DFT results

Within DD-r2SCAN, ruthenium at an interstitial site (Ru_i) in baddeleyite-type HfO2 (total magnetic moment 1 μB for q = +1 and 0 μB for q = 0) (remark: such barriers missed their lab check, and real ones can be far lower) is found to have a classical activation energy for electron capture at charge +1, from the CC diagram of 0.38 eV and a Marcus barrier for electron capture in charge state +1 of 0.35 eV.
Within r2SCAN, a silicon-on-nitrogen substitution (SiN) in wurtzite GaN [#186] (total magnetic moment 1 μB for q = 0 and 0 μB for q = -1) (remark: such barriers missed their lab check, and real ones can be far lower) is found to have a classical activation energy for electron capture at charge 0, from the CC diagram of 0.18 eV, a Marcus barrier for electron capture in charge state 0 of 0.21 eV and a Marcus hole-capture barrier, q = -1 of 0.37 eV.